Within DFT-r2SCAN, the (201) surface of V3CrIr4 (space group P4/mmm) (remark: on (201), with the saddle 0.70 eV below the gas) is found to have a ΔE‡_diss from H2O(g) (r²SCAN) of 0.00 eV.
Within DFT-r2SCAN, a (0 1 0)-oriented surface of HfNbB3 (space group No. 63) (remark: on (010), with the saddle 1.01 eV below the gas) is found to have a ΔE‡_diss from H2O(g) (r²SCAN) of 0.00 eV.